Within r2SCAN+D3(BJ), NOFCl2 (space group P21/c) is found to have an average N-site bond length (2 nearest neighbors) of 1.370 Å.